{"formula": "bare wurtzite ZnO(10-10)", "case": "etch step Cl2(g) → Cl (on 1 O and 1 Zn) + Cl (on 2 Zn), with the surface's Zn-O formed, and Zn-O parted (Cl2 breaking its Cl-Cl bond), 1.34 nm² cell", "xc": "rev-vdW-DF2//r2SCAN+rVV10", "remark": "not checked against measurements; a lower path may exist", "activation barrier relative to the adsorbed reactants [eV]": 0.25, "E(TS) − E(separated reactants) [eV]": -0.54, "reverse barrier height [eV]": 0.58}